r2SCAN and HSE06 predicts that M-type ytterbium orthotantalate has an ε∞ of 4.19, a vibrational part of the static dielectric constant of 14.0, a refractive index n of 2.05, a birefringence of 0.109, a normal-incidence reflectance below the band gap of 0.118 and an electronic polarizability of 8.77 Å³ per formula unit.

r²SCAN predicts that Na2MgGeO4 (Pc) (at 300 K) has a phonon frequency below which 50% of the heat is carried of 62 cm-1 and a phonon frequency below which 90% of the heat is carried of 152 cm-1.